{"formula": "orthorhombic Cs1 Rb1 S2", "sg": "Pmc2₁, orthorhombic", "xc": "optB88-vdW", "volume [Å³/atom]": 31.9}
{"formula": "monoclinic Ni2 Pd1 Pt1 Te8", "sg": "C2/m, monoclinic", "xc": "rVV10", "volume [Å³/atom]": 25.2}